First-principles data

1. initially bare Ni(111), after adsorbing 4.8 Cl per nm², 0.62 nm² cell: r²SCAN+rVV10 (remark: from a provisional projection; its electronic state is in doubt) pre-modification mean ICOHP of the Ni-Ni back bonds that survive, at surface Ni that becomes bonded to 1 added Cl -1.09 eV, post-modification mean ICOHP of surviving Ni-Ni back bonds at surface Ni bonded to 1 added Cl -1.02 eV